First-principles data

- gas-phase dipolar dissociation e⁻ + AgBr → Ag⁺ + Br⁻ + e⁻: B2GP-PLYP-D3(BJ)//ωB97X-D3(BJ) (remark: not checked against measurements) thermodynamic threshold (T = 0 K) 7.06 eV
- gas-phase dissociative ionization e⁻ + GeH2MeCl → GeHMeCl + H⁺ + 2 e⁻: B2GP-PLYP-D3(BJ)//ωB97X-D3(BJ) (remark: not checked against measurements) thermodynamic threshold (T = 0 K) 17.04 eV
- gas-phase dissociative electron attachment e⁻ + SiEtCl → SiEt + Cl⁻: r2SCAN-D4//ωB97X-D3(BJ) (remark: not checked against measurements) thermodynamic threshold (T = 0 K) 0.94 eV
- dissociative electron capture by gaseous GeCl2Br to give GeCl2 + Br⁻: CCSD(T)//ωB97X-D3(BJ) (remark: not checked against measurements) thermodynamic threshold (T = 0 K) -1.94 eV
- gas-phase ion-pair formation e⁻ + Re(NMe2) → Re⁺ + NMe2⁻ + e⁻: PBE0-D3(BJ)//ωB97X-D3(BJ) (remark: not checked against measurements) thermodynamic threshold (T = 0 K) 9.41 eV
- SH⁺ + Ta + 2e⁻ fragmentation channel of gas-phase Ta(SH) under electron ionization: B2GP-PLYP-D3(BJ)//ωB97X-D3(BJ) (remark: not checked against measurements; a ground state's spin is unsure; spin-contaminated; an atom's spin-orbit lowering may be too small) thermodynamic threshold (T = 0 K) 13.57 eV
- dissociative electron capture by gaseous AlFI to give AlI + F⁻: ωB97M-V//ωB97X-D3(BJ) (remark: not checked against measurements) thermodynamic threshold (T = 0 K) 1.20 eV
- gas-phase ion-pair formation e⁻ + Pd(hfac)2 → Pd(hfac)⁺ + hfac⁻ + e⁻, hfac: hexafluoroacetylacetonato: PBE0-D3(BJ)//ωB97X-D3(BJ) (remark: not checked against measurements) thermodynamic threshold (T = 0 K) 8.20 eV
- gas-phase dissociative electron attachment e⁻ + InCl2(OMe) → InCl(OMe) + Cl⁻: ωB97M-V//ωB97X-D3(BJ) (remark: not checked against measurements) thermodynamic threshold (T = 0 K) 0.15 eV
- dissociative electron capture by gaseous TaCl4(O2CH) to give TaCl3(O2CH) + Cl⁻: ωB97M-V//ωB97X-D3(BJ) (remark: not checked against measurements) thermodynamic threshold (T = 0 K) 0.16 eV
- electron-impact ion-pair formation from gas-phase InF2Cl giving InF2⁺ and Cl⁻: B2GP-PLYP-D3(BJ)//ωB97X-D3(BJ) (remark: not checked against measurements) thermodynamic threshold (T = 0 K) 9.08 eV
- electron-impact ion-pair formation from gas-phase COBr2 giving COBr⁺ and Br⁻: B2GP-PLYP-D3(BJ)//ωB97X-D3(BJ) (remark: not checked against measurements) thermodynamic threshold (T = 0 K) 7.37 eV
- the gas-phase ion-pair formation e⁻ + Rh(O)H → RhH⁺ + O⁻ + e⁻: r2SCAN-D4//ωB97X-D3(BJ) (remark: not checked against measurements) thermodynamic threshold (T = 0 K) 11.36 eV
- the gas-phase dissociative ionization e⁻ + Ir(MeCp)(CO) → Ir(MeCp)⁺ + CO + 2 e⁻: B2GP-PLYP-D3(BJ)//ωB97X-D3(BJ) (remark: not checked against measurements; a ground state's spin is unsure) thermodynamic threshold (T = 0 K) 9.28 eV
- gas-phase dissociative ionization e⁻ + Ru(C2Me2)(CO)3 → Ru(C2Me2)(CO)2 + CO⁺ + 2 e⁻, C2Me2: 2-butyne: ωB97M-V//ωB97X-D3(BJ) (remark: not checked against measurements) thermodynamic threshold (T = 0 K) 15.63 eV
- the gas-phase dissociative ionization e⁻ + WO2(NH2)2 → WO(NH2)2⁺ + O + 2 e⁻: B2GP-PLYP-D3(BJ)//ωB97X-D3(BJ) (remark: not checked against measurements) thermodynamic threshold (T = 0 K) 14.37 eV
- the gas-phase dissociative ionization e⁻ + HCNH → NH + CH⁺ + 2 e⁻, parent molecule: iminomethyl radical: r2SCAN-D4//ωB97X-D3(BJ) (remark: not checked against measurements) thermodynamic threshold (T = 0 K) 18.08 eV
- Ru⁺ production in the gas phase through e⁻ + RuO → Ru⁺ + O + 2e⁻: r2SCAN-D4//ωB97X-D3(BJ) (remark: not checked against measurements; includes a large, rough spin-orbit shift; an atom's spin-orbit lowering may be too small) thermodynamic threshold (T = 0 K) 12.75 eV
- electron attachment to an isolated SeO(OH) molecule with dissociation into neutral SeO and the OH⁻ anion: B2GP-PLYP-D3(BJ)//ωB97X-D3(BJ) (remark: not checked against measurements) thermodynamic threshold (T = 0 K) 0.75 eV
- gas-phase dissociative ionization e⁻ + SiMe(OEt)3 → Si(OEt)3 + CH3⁺ + 2 e⁻: B2GP-PLYP-D3(BJ)//ωB97X-D3(BJ) (remark: not checked against measurements) thermodynamic threshold (T = 0 K) 13.82 eV
- the gas-phase dissociative electron attachment e⁻ + GaBr2I → GaBrI⁻ + Br: r2SCAN-D4//ωB97X-D3(BJ) (remark: not checked against measurements) thermodynamic threshold (T = 0 K) 0.41 eV
- process SbF2Cl(g) + e⁻ → SbFCl(g) + F⁺(g) + 2e⁻: B2GP-PLYP-D3(BJ)//ωB97X-D3(BJ) (remark: not checked against measurements) thermodynamic threshold (T = 0 K) 22.13 eV
- gas-phase ion-pair formation e⁻ + Te(SiMe3)Cl → TeCl⁻ + SiMe3⁺ + e⁻: r2SCAN-D4//ωB97X-D3(BJ) (remark: not checked against measurements) thermodynamic threshold (T = 0 K) 6.76 eV
- gas-phase ionizing electron–CrO2H2 collision yielding H + CrO2H⁺ + 2e with the ion in a rearranged structure: ωB97M-V//ωB97X-D3(BJ) (remark: not checked against measurements; unsure, as CCSD(T) disagrees; the double hybrid and the other functionals disagree) thermodynamic threshold (T = 0 K) 9.16 eV